[r2SCAN+rVV10//rev-vdW-DF2] reaction Ni(CH2CHCH2)2* → Ni(CH2CHCH2)(CH2CCH2)* + H* on Ni-terminated δ-Ni2Si(100) (b < a < c) with 22.9 Ni per nm² preadsorbed, periodic surface cell of 1.05 square nanometres (remark: the same calculation in rev-vdW-DF2 missed its lab check on clean surfaces' barriers; may include the slab's own magnetism; the program warned about an electronic state; only an estimate, as no saddle converged): transition-state energy relative to the gas-phase reactant = -2.87 eV
[r2SCAN ΔSCF] amorphous ternary oxide containing indium and zinc in a mole ratio of 1 to 2, O atom (neighbours Zn at 1.99 Å (which has 4 O), Zn at 2.01 Å (4 O), Zn at 2.01 Å (4 O), In at 2.08 Å (4 O); 2.63 Å from the defect) at an O vacancy (charge 0; the missing O was bonded to 2 In and 1 Zn; nearest metals In at 1.6 Å, Zn at 1.6 Å, In at 2.1 Å, Zn at 2.9 Å and Zn at 3.2 Å) (remark: not checked against measurements; a learned potential made the glass): O 1s XPS binding energy shift vs. the mean over O atoms in the defect-free film = -0.07 eV
[r2SCAN on HSE06 geometries] 4H-SiC, Be_Si–Ti_Si complex, 4H polytype, charge -1, spin 1/2, on the hexagonal site of Si and the quasi-cubic site of Si, about C1 symmetry, nucleus: C with 4 Si at 1.88 to 1.90 Å, 2.96 Å from the atom with the most spin: integrated spin magnetization in the atom's Voronoi volume = 0.043 electrons
[r2SCAN on HSE06 geometries] monoclinic HfO2 (P21/c), Nb on Hf's site next to Sn on Hf's site, charge 0, spin 1/2, about C1 symmetry, nucleus: O with 1 Nb at 1.98 Å, 1 Hf at 2.09 Å and 1 Sn at 2.12 Å, 1.98 Å from the atom with the most spin (remark: the sign means little, as η is near 1): CQ(¹⁷O) = -1.32 MHz
[r2SCAN+rVV10//rev-vdW-DF2] SiH4(a) → SiH3(a) + H(a) on the Ir(211) surface with a preadsorbed fluorine density of 14.6 atoms/nm², periodic surface cell of 1.09 square nanometres (remark: the same calculation in rev-vdW-DF2 missed its lab check on clean surfaces' barriers; the layer has a lower arrangement that the search missed; counts from the reactant's rearranged layer; the top may be too high, as its layer is in a higher form than the reactant's; the barrier may be too low, as DFT didn't follow the whole path; any barrier to entering the layer is left out): transition-state energy relative to the gas-phase reactant = -0.84 eV
[HISS] H_i in a-In-W-Zn-O (In:W:Zn = 3:1:2), structure 5, 155 atoms per cell, EF = EC, μ = ½E(H2) (remark: a learned potential made the glass; the activation energy is too high, to judge by measurements on In-Ga-Zn oxides): E_form,min + E_mig (long-range), charge +1 = 1.07 eV
[RPBE on rescaled r2SCAN geometries] TiN (Fm-3m), suspended (100)-oriented film, 1.06 nm in thickness,, slab of 5 atomic layers, ordered H adlayer (5.6 atoms/nm²) on the top surface, 300 K, transport along [001] (remark: not checked against measurements): ballistic conductance per unit width for a Fermi level shift of -0.2 eV = 12.3 G₀/nm, ballistic conductance per unit width for a Fermi level shift of -0.1 eV = 12.8 G₀/nm, ballistic conductance per unit width for a Fermi level shift of +0.1 eV = 14.7 G₀/nm, ballistic conductance per unit width for a Fermi level shift of +0.2 eV = 15.2 G₀/nm
[rev-vdW-DF2] Nb_Si defect 5.4 Å beneath the Sc-terminated (010) surface of ScSi, cell axes ordered c < a < b: height of Nb relative to the top atomic plane of the clean surface = -5.21 Å, deviation of the niobium atom from the regular lattice position = 0.18 Å, shortest d(Nb–Si) = 2.57 Å, shortest d(Nb–Sc) = 2.77 Å, net charge on niobium (Bader partitioning) = -0.85 e, maximum relaxation distance of any host atom = 0.19 Å